Computed values

crystal & space group & method & remark & result & lab value \\
\hline
Li2CdSnGa2 & R3m & PBEsol & - & density 5.176 g/cm³; mean distance to the nearest neighbour 2.708 Å; lattice constant a 4.393 Å; lattice constant c 22.14 Å; mean distance from the Ga site to its 8 nearest neighbours 2.717 Å & - \\
titanium mononitride & P6$_{3}$/mmc, hexagonal & PBEsol & - & density 5.523 g/cm³; mean distance to the nearest neighbour 2.105 Å; lattice constant a 2.912 Å; lattice constant c 5.066 Å; mean distance from the Ti site to its 6 nearest neighbours 2.105 Å & TiN (cubic, Fm-3m): density 5.44 g/cm³ (theoretical density) \\
CoCuIn2 & P4/mmm & PBEsol & not the ground state & density 9.454 g/cm³; mean distance to the nearest neighbour 2.700 Å; lattice constant a 3.118 Å; lattice constant c 6.362 Å; mean distance from the In site to its 13 nearest neighbours 2.867 Å & - \\
BeC$_{2}$In$_{2}$Si & P$\bar{6}$m2, hexagonal & rev-vdW-DF2 & - & density 4.938 g/cm³; mean distance to the nearest neighbour 2.127 Å; lattice constant a 3.145 Å; lattice constant c 11.42 Å; mean distance from the In site to its 6 nearest neighbours 2.750 Å & - \\
ordered Sn$_{0.5}$Si$_{0.5}$SeF & Pmn2$_{1}$, orthorhombic & rev-vdW-DF2 & - & density 4.205 g/cm³; mean distance to the nearest neighbour 2.097 Å; lattice constant a 4.930 Å; lattice constant b 9.405 Å; lattice constant c 5.837 Å; mean distance from the Se site to its first shell of neighbours 2.432 Å & - \\
CMoPbSn & Pmm2, orthorhombic & PBEsol & - & density 8.614 g/cm³; mean distance to the nearest neighbour 2.289 Å; lattice constant a 3.080 Å; lattice constant b 3.108 Å; lattice constant c 8.736 Å; mean distance from the Pb site to its 4 nearest neighbours 3.022 Å & - \\
ordered ZnS$_{0.8}$Se$_{0.2}$ & I$\bar{4}$m2, tetragonal & PBEsol & - & density 4.485 g/cm³; mean distance to the nearest neighbour 2.333 Å; lattice constant a 3.826 Å; lattice constant c 27.02 Å; mean distance from the Zn site to its 4 nearest neighbours 2.342 Å & - \\
PbTi$_{2}$NbO$_{6}$ (lead titanium niobium oxide) & R32, rhombohedral & PBE & - & density 6.810 g/cm³; mean distance to the nearest neighbour 2.006 Å; lattice constant a 5.715 Å; lattice constant c 12.72 Å; mean distance from the Nb site to its 12 nearest neighbours 2.657 Å & - \\